First-principles data

- CuGeAsS (Pca21, orthorhombic): r2SCAN meta-GGA enthalpy of formation -0.2 eV/atom
- VHfScSiO8 (I-4m2, tetragonal): r2SCAN meta-GGA enthalpy of formation -3.3 eV/atom
- Pa2O4F (R-3m, rhombohedral): r2SCAN meta-GGA enthalpy of formation -3.9 eV/atom
- Ni2PtGa3 (Cmmm): DFT (PBEsol) enthalpy of formation -0.5 eV/atom
- W2Sb4O13 (P1, triclinic): r2SCANh enthalpy of formation -1.7 eV/atom
- Au2TmCa (Fm-3m, cubic): MS2 enthalpy of formation -0.8 eV/atom
- Al7Ni (Fm-3m, cubic): r2SCAN meta-GGA enthalpy of formation -0.1 eV/atom
- Be4Cd15TlS20 (P1, triclinic): r2SCANh enthalpy of formation -0.9 eV/atom
- (NH4)2Mo7S14·2NH3 (Pm): r2SCAN+rVV10 enthalpy of formation -0.7 eV/atom
- InYBa2O3 (P4/nmm, tetragonal): r2SCAN meta-GGA enthalpy of formation -2.6 eV/atom
- Sn5Cu5Sc4NaK2 (P3m1, trigonal): r2SCAN+rVV10 enthalpy of formation -0.4 eV/atom
- Zn4S3Cl2 (Pmn21, orthorhombic): r2SCAN+rVV10 enthalpy of formation -1.1 eV/atom